First-principles data

| Crystal | Space group | System | Theory | Remark | Result |
|---|---|---|---|---|---|
| TaTe2 | R3m | at 6 GPa | BEEF-vdW | - | elastic tensor component C13 32.84 GPa; elastic tensor component C33 111.8 GPa; elastic tensor component C44 29.75 GPa; ν_VRH 0.270 |
| digadolinium carbide (Gd2C) | R-3m | - | DFT-PBEsol | - | volume per atom 23 Å³/atom |
| Pb3CdSe4 | P4/mmm | -2% biaxial strain in the (100) plane | B1WC | doubtful: the k-points may have missed a band edge, or a crossing of bands | calculated VBM–CBM gap 0.5 eV |
| Mo2ZnO4 | Fd-3m | -1.5% uniaxial strain along [110] | hybrid DFT (HSE06) | - | electronic DOS in a window of about ±0.4 eV centered on the Fermi energy 0.082 states/eV per atom |
| Mg3RuPd2InGa2 | Amm2 | - | PET-MAD-S 1.6 (machine-learned potential) | - | arithmetic mean of the Voigt and Reuss shear moduli 36.16 GPa; isotropic Young's modulus in the Voigt–Reuss–Hill (VRH) scheme 95.90 GPa; ν_VRH 0.326; longitudinal wave speed cL in a polycrystal 4.462 km/s; transverse acoustic velocity vT in polycrystalline form 2.266 km/s; Debye temperature from elastic constants 295.2 K |
| Cs2SrS2O8 | R-3m | - | SevenNet-l3i5 (machine-learned potential) | - | volume per atom 18 Å³/atom |
| NiCo3Pt | R3m | -0.75% strain applied along the [010] axis | DFT-PBEsol | - | c-axis length 30.57 Å; density ρ 12.31 g/cc; mean nearest-neighbour (NN) spacing 2.454 Å; distance from nickel to the closest atom in its first coordination shell 2.433 Å; first-shell Ni bond distance (max.) 2.651 Å; mean ε_trans 0.207 % |
| MgTaCo2 | Fm-3m | on the lattice of MgZrCo2 | PET-OMat-S (machine-learned potential) | - | longitudinal wave speed cL in a polycrystal 4.707 km/s; transverse acoustic velocity vT in polycrystalline form 2.686 km/s; Debye temperature from elastic constants 363.2 K |
| aluminum monotelluride (AlTe) | Fm-3m | - | DFT-PBEsol | - | electronic DOS in a window of about ±0.2 eV centered on the Fermi energy 0.436 states/eV per atom; Fermi velocity averaged over the Fermi surface 10.03 10⁵ m/s |
| ordered ZrSe1.5Te0.5 | C2/m | +0.5% strain applied along the [010] axis | HSE06+D3 | - | first-shell Te bond distance (max.) 2.905 Å; mean ε_trans -0.091 % |
| PtZrS4 | C2/m | - | DFT (LDA) | doubtful | hole effective mass mh* harmonically averaged over directions 1.008 m₀ |
| GaNiKF6 | P312 | - | PET-OMat-S (machine-learned potential) | - | volume per atom 16 Å³/atom |
| ZrFeMnGe2 | I-4m2 | under biaxial strain of +1% in the (110) plane | CHGNet 0.3.0 (machine-learned potential) | - | strain-induced change in total energy 1.537 meV atom⁻¹; average in-plane normal stress (+ tensile, − compressive) 1.573 GPa |
| ScSiSe3 | P-31m | - | r2SCAN+D3(BJ)+SOC | - | volume per atom 24 Å³/atom |
| TiMo15 | Pm-3m | - | PET-OMAD-S (machine-learned potential) | - | ΔHf 0.0 eV atom⁻¹ |
| NiPtHf2Si4 | Pm | - | AM05 | - | ΔHf -0.7 eV atom⁻¹ |
| C2H4N2Se2 | P21/c | - | HSE06+D3 | - | density ρ 2.557 g/cc; mean nearest-neighbour (NN) spacing 1.205 Å; lattice parameter a 4.169 Å; lattice parameter b 8.344 Å; c-axis length 8.382 Å; cell angle beta (conventional cell) 107.6 deg |
| Pd6MnTa | P4/mmm | under 10 GPa | HSE12 | - | transverse acoustic velocity vT in polycrystalline form 2.896 km/s; Debye temperature from elastic constants 395.9 K |
| O1-nickel dioxide | - | - | rev-vdW-DF2 | - | compression modulus 74 GPa |
| AlPt2 | Pnma | under biaxial strain of +0.5% in the (100) plane | MEAM (force field) | - | volume per atom 15 Å³/atom |
| AgKMnTe2 | I-4m2 | - | SevenNet-l3i5 (machine-learned potential) | - | arithmetic mean of the Voigt and Reuss shear moduli 5.54 GPa; isotropic Young's modulus in the Voigt–Reuss–Hill (VRH) scheme 15.21 GPa; highest zone-center phonon frequency of the computed cell 133.4 1/cm; ν_VRH 0.373; longitudinal wave speed cL in a polycrystal 2.360 km/s; transverse acoustic velocity vT in polycrystalline form 1.063 km/s |
| ZrSeTe | C2/m | - | rVV10 | - | ΔHf -1.1 eV atom⁻¹ |
| In4Ti7 | R-3m | +1% strain applied along the [0001] axis | DFT-PBEsol | - | volume per atom 19 Å³/atom |
| ordered SnTe0.25S1.75 | P3m1 | - | r2SCAN+D3(BJ) | - | ΔHf -0.5 eV atom⁻¹ |
| C2H7NS | Cc | - | HSE06+D3 | - | first-shell C bond distance (max.) 1.093 Å |
| ordered Cd0.125Zn0.875S0.875Se0.125 | P3m1 | - | Stillinger-Weber (force field) | - | compression modulus 81 GPa |
| Au3Ni12Co | P4/mmm | - | DFT (r2SCAN) | - | volume per atom 12 Å³/atom |
| NbCu7 | Fm-3m | - | MACE-MPA-0 (machine-learned potential) | - | compression modulus 136 GPa |
| NiPdFe | C2/m | - | HISS | - | calculated VBM–CBM gap 0.0 eV |
| Sr3CaO12 | C2 | - | DFT-PBEsol | - | volume per atom 14 Å³/atom |
| ordered TaW0.8Mo0.2 | P4/mmm | - | PBEsol+DMFT | - | calculated VBM–CBM gap 0.0 eV |
| ordered Ga0.5Al0.5P0.5As0.5 | Pmm2 | under biaxial strain of -1% in the (001) plane | DFT-PBEsol | - | first-shell As bond distance (max.) 2.431 Å; strain component in the direction normal to (001) 0.957 % |